| Formula | Case | Method | Remark | Sn 3d XPS chemical shift vs. Sn on the Hf site (q = 0) [eV] | Initial-state contribution to the Sn 3d core-level shift relative to substitutional Sn on the Hf site in charge state 0 [eV] | Sn 3d XPS shift due to final-state effects (referenced to tin substituting for hafnium in the 0 charge state) [eV] |
|---|---|---|---|---|---|---|
| baddeleyite-type hafnium oxide | defect pair of a tin substitutional on hafnium and a tungsten substitutional on hafnium, charge +2, atom: Sn with 6 O at 2.01 to 2.16 Å, part of the defect | r2SCAN ΔSCF | such values missed their lab check, which had only other elements | 0.35 | 0.34 | 0.01 |